Computed values

[HSE] K2MnGeF6 in R-3: atomic volume = 15.9 Å³ per atom